BaHOCl (space group Pnma, #62), neutral H_{i}, 32 atoms/cell
functional: Hartree-Fock
net spin magnetization integrated over the cell: 1 μ_B
largest local spin magnetic moment μ_spin: 0.077 μ_B